Computed values

Q: What does optB88-vdW give for SnPb2O4 [P1] (remark: doubtful: it includes the strain energy of another functional's geometry)?
A: The formation energy referenced to the P21/c phases of Sn₃O₄ and Pb₃O₄ is -49.74 meV/atom.